Calculated properties

KPdF3 (Pm-3m)
functional: DFT-r2SCAN
volume per atom: 15.2 A^3/atom

InSiO3 (P-31m), -3% uniaxial strain along [1-100]
functional: DFT (LDA)
orientationally averaged effective hole mass (harmonic average): 0.994 m_0

ordered Ta0.5Nb0.5Mo6 (R-3), +0.75% biaxial strain in the (0001) plane
functional: DFT-r2SCAN
D(E) averaged from about 0.4 eV below to about 0.4 eV above E_F: 0.519 states/eV per atom
energy relative to the unstrained structure: 2.252 meV atom⁻¹
avg. in-plane stress (+ = tension): 2.905 GPa

Cs6O2ClBr (Cmmm)
functional: DFT-r2SCAN
crystal density: 4.214 g/cm3
mean nearest-neighbour distance: 3.055 Å
cell parameter a: 11.13 Å
b-axis length: 11.14 Å
c lattice constant: 6.009 Å
mean Cs-site bond distance (CN = 2): 2.927 Å

HfCr3C2N2 (C2/m)
functional: MS-PBEl
D(E) averaged from about 0.2 eV below to about 0.2 eV above E_F: 0.373 states/eV per atom

A15 V3Ir (Pm-3n), -1.2% biaxial strain in the (110) plane
functional: MACE-MPA-0 (machine-learned potential)
energy relative to the unstrained structure: 4.758 meV atom⁻¹
avg. in-plane stress (+ = tension): -4.846 GPa

L10 TiIr, -2.4% uniaxial strain along [001], other dimensions held
functional: DFT-r2SCAN
D(E) averaged from about 0.2 eV below to about 0.2 eV above E_F: 0.882 states/eV per atom
average Fermi velocity: 4.472 10⁵ m/s
σ_uniaxial (tensile > 0): -9.074 GPa

Ga2STe2 (C2/m), +1.2% shear strain between [001] and [010]
functional: rev-vdW-DF2
orientationally averaged effective hole mass (harmonic average): 0.352 m_0
energy relative to the unstrained structure: 0.104 meV atom⁻¹
shear stress τ: 0.088 GPa

C18H24N2O4 (P-1), at 2 GPa
functional: AK13
remark: doubtful
average electron effective mass: 3.54 m_0

La8P4Se2S (C2/m)
functional: DFT-HSE06
volume per atom: 28.9 A^3/atom

WMo2S2Se4 (Cm), -2.4% biaxial strain in the (001) plane
functional: HSE06+D3
computed minimum direct energy gap: 1.938 eV
energy relative to the unstrained structure: 9.479 meV atom⁻¹
avg. in-plane stress (+ = tension): -3.511 GPa

Rb2TeSeS4 (P1), -1.2% uniaxial strain along [001]
functional: DFT-HSE06
cell parameter a: 6.367 Å
b-axis length: 6.269 Å
c lattice constant: 7.269 Å
crystal density: 3.228 g/cm3
mean nearest-neighbour distance: 2.465 Å
shortest Te–X distance (X in the first shell): 2.641 Å